According to r2SCAN meta-GGA, Co as a dilute alloying solute in W2N (tungsten nitride) in P6_3/mmc, hexagonal (remark: it replaces W; with a chemical potential of 0.0 eV for the replaced atom) has an E_sol relative to the pure solute element of 0.46 eV.

At the r2SCAN meta-GGA level, dilute boron on the silicon site in Zr2TaRu5Si2 (zirconium tantalum ruthenium silicide) in P4/mbm, tetragonal (remark: with a chemical potential of -1.73 eV for the replaced atom) shows an E_sol relative to the pure solute element of -1.51 eV.

At the r2SCAN meta-GGA level, Cu as a dilute alloying solute in intermetallic LaIrIn2 in Cmcm, orthorhombic (remark: it replaces Ir; with a chemical potential of -0.8 eV for the replaced atom) shows an E_sol relative to the pure solute element of 0.29 eV.

According to r2SCAN meta-GGA, Al as a dilute alloying solute in Ta in Im-3m, cubic (remark: it replaces Ta) has an E_sol relative to the pure solute element of -0.42 eV, an enthalpy of solution at saturation of 0.56 eV, a volume change ΔV of -2.3 Å³ per solute atom and a strongest solute–vacancy binding energy among neighboring sites of 0.45 eV.

At the r2SCAN meta-GGA level, Cu as a dilute alloying solute in intermetallic YZnSn2 in P4/nmm, tetragonal (remark: it replaces Zn; with a chemical potential of -0.14 eV for the replaced atom) shows an E_sol relative to the pure solute element of -0.11 eV.

At the r2SCAN meta-GGA level, Cr as a dilute alloying solute in rock-salt TaC (remark: it replaces Ta; with a chemical potential of -1.38 eV for the replaced atom) shows an E_sol relative to the pure solute element of 0.17 eV.

At the r2SCAN meta-GGA level, a dilute Cr solute in Mo2C in P-31m (remark: it replaces Mo; with a chemical potential of -0.02 eV for the replaced atom) shows an E_sol relative to the pure solute element of 0.28 eV.

According to r²SCAN+rVV10, Mn as a dilute alloying solute in HfTe3 (hafnium telluride) in P2_1/m, monoclinic (remark: it replaces Hf; with a chemical potential of -2.89 eV for the replaced atom) has an E_sol relative to the pure solute element of -0.15 eV.

At the r2SCAN meta-GGA level, a dilute Si solute in LuNi4B in P6/mmm (remark: it replaces Ni; with a chemical potential of -0.3 eV for the replaced atom) shows an E_sol relative to the pure solute element of -1.48 eV.

According to r2SCAN meta-GGA, Mn as a dilute alloying solute in intermetallic CaNi4Sn2 in I4/mcm, tetragonal (remark: it replaces Sn; with a chemical potential of -0.72 eV for the replaced atom) has an E_sol relative to the pure solute element of 0.08 eV.

At the r2SCAN meta-GGA level, dilute carbon on the nitrogen site in WC-type NbN (remark: with a chemical potential of -2.17 eV for the replaced atom) shows an E_sol relative to the pure solute element of -0.27 eV.

According to r2SCAN meta-GGA, Mn as a dilute alloying solute in intermetallic Sc3In in Pm-3m, cubic (remark: it replaces In; with a chemical potential of -1.46 eV for the replaced atom) has an E_sol relative to the pure solute element of 0.10 eV.

At the r2SCAN meta-GGA level, Al as a dilute alloying solute in ζ-Fe2N-type W2C (remark: it replaces W; with a chemical potential of 0.0 eV for the replaced atom) shows an E_sol relative to the pure solute element of 0.29 eV.

At the r2SCAN meta-GGA level, dilute boron on the silicon site in Rh4Si5 (rhodium silicide) in P2_1/m, monoclinic (remark: with a chemical potential of -0.1 eV for the replaced atom) shows an E_sol relative to the pure solute element of 0.82 eV.

At the r2SCAN meta-GGA level, a dilute V solute on Mo's site in WC-type MoN in P-6m2 (remark: with a chemical potential of 0.0 eV for the replaced atom) shows an E_sol relative to the pure solute element of -2.02 eV.

According to r2SCAN meta-GGA, dilute hafnium on the scandium site in ScB9N in R-3m, rhombohedral (remark: with a chemical potential of -3.3 eV for the replaced atom) has an E_sol relative to the pure solute element of -1.81 eV.

According to r2SCAN meta-GGA, Ga as a dilute alloying solute in intermetallic Cu3Sn in P6_3/mmc, hexagonal (remark: it replaces Sn; with a chemical potential of 0.0 eV for the replaced atom) has an E_sol relative to the pure solute element of -0.36 eV.

According to r2SCAN meta-GGA, Rh as a dilute alloying solute in hexagonal Pd2Ge (remark: it replaces Pd; with a chemical potential of -0.73 eV for the replaced atom) has an E_sol relative to the pure solute element of -0.69 eV.

At the r2SCAN meta-GGA level, Sn as a dilute alloying solute in Hf5C4N in Immm, orthorhombic (remark: it replaces Hf; with a chemical potential of -2.23 eV for the replaced atom) shows an E_sol relative to the pure solute element of 3.78 eV.

According to r2SCAN meta-GGA, Y as a dilute alloying solute in intermetallic Mn2CoSn in Imm2, orthorhombic (remark: it replaces Co; with a chemical potential of -0.48 eV for the replaced atom) has an E_sol relative to the pure solute element of 0.29 eV.

According to r2SCAN meta-GGA, Si as a dilute alloying solute in intermetallic ErCu4Al8 in I4/mmm, tetragonal (remark: it replaces Al; with a chemical potential of -0.06 eV for the replaced atom) has an E_sol relative to the pure solute element of 0.80 eV.

According to r²SCAN+rVV10, Cu as a dilute alloying solute in tiemannite (HgSe) (remark: it replaces Hg; with a chemical potential of -0.46 eV for the replaced atom) has an E_sol relative to the pure solute element of -0.04 eV.

At the r2SCAN meta-GGA level, As as a dilute alloying solute in Ta2Ni21B6 (tantalum nickel boride) in Fm-3m, cubic (remark: it replaces Ta; with a chemical potential of -1.81 eV for the replaced atom) shows an E_sol relative to the pure solute element of -0.81 eV.

At the r2SCAN meta-GGA level, Al as a dilute alloying solute in SrRuO3 (strontium ruthenium oxide) in Pnma, orthorhombic (remark: it replaces Ru; with a chemical potential of -1.27 eV for the replaced atom) shows an E_sol relative to the pure solute element of -6.82 eV.

According to r2SCAN meta-GGA, dilute oxygen on the carbon site in Nb3GaC (niobium gallium carbide) in Cmcm, orthorhombic (remark: with a chemical potential of -1.79 eV for the replaced atom) has an E_sol relative to the pure solute element of -3.83 eV.

At the r2SCAN meta-GGA level, As as a dilute alloying solute in D88 Ti5Si3 (remark: it replaces Si; with a chemical potential of -2.13 eV for the replaced atom) shows an E_sol relative to the pure solute element of -2.73 eV.

At the r2SCAN meta-GGA level, a dilute Cu solute in Mg5Pd2 in P63/mmc (remark: it replaces Pd; with a chemical potential of -1.46 eV for the replaced atom) shows an E_sol relative to the pure solute element of -0.11 eV.

According to r2SCAN meta-GGA, Si as a dilute alloying solute in Ru7IrO16 (ruthenium iridium oxide) in Immm, orthorhombic (remark: it replaces Ru; with a chemical potential of -1.38 eV for the replaced atom) has an E_sol relative to the pure solute element of -5.58 eV.

At the r2SCAN meta-GGA level, Si as a dilute alloying solute in epsilon-Ni3N (remark: it replaces Ni; with a chemical potential of 0.0 eV for the replaced atom) shows an E_sol relative to the pure solute element of 0.25 eV.

According to r2SCAN meta-GGA, Sr as a dilute alloying solute in ThRu2Si2 (thorium ruthenium silicide) in I4/mmm, tetragonal (remark: it replaces Th; with a chemical potential of -2.32 eV for the replaced atom) has an E_sol relative to the pure solute element of -0.86 eV.

At the r2SCAN meta-GGA level, Mo as a dilute alloying solute in D03 FeCo3 (remark: it replaces Fe; with a chemical potential of -0.44 eV for the replaced atom) shows an E_sol relative to the pure solute element of 1.04 eV.

According to r2SCAN meta-GGA, a dilute As solute in Ti2GeSi3 in C2221 (remark: it replaces Ge; with a chemical potential of 0.0 eV for the replaced atom) has an E_sol relative to the pure solute element of -0.34 eV.